Calculated properties

MgHg2Se2S (Cmc21) by perturbation theory (r2SCAN) → electronic dielectric constant supplied to AMSET 7.2
chalcopyrite CuBS2 by perturbation theory (r2SCAN) → electronic dielectric constant supplied to AMSET 7.8
Ag2GaAlTe4 (I-4) by perturbation theory (r2SCAN) → electronic dielectric constant supplied to AMSET 8.7
CdBeSe2 (I-42d) by perturbation theory (r2SCAN) → electronic dielectric constant supplied to AMSET 6.1
SbAsTe3 (C2/m) by perturbation theory (r2SCAN) → electronic dielectric constant supplied to AMSET 33.8
chalcopyrite silver gallium sulfide (I-42d) by perturbation theory (r2SCAN) → electronic dielectric constant supplied to AMSET 6.2
MgCdSn2P4 (I-4) by perturbation theory (r2SCAN) → electronic dielectric constant supplied to AMSET 9.2
AgInS2 (Pna21), temperature: 600, bands: hse06, carriers: electrons, doping: 19 by perturbation theory (r2SCAN) → electronic dielectric constant supplied to AMSET 6.4